DFT-r2SCAN gives the (110) surface of VB [I41/amd] (4.2 Å film) a WF of 4.72 eV.
MS-PBEl gives the (101) surface of BaPd4Ge4 [I4/m] (8.3 Å film) a WF of 2.93 eV.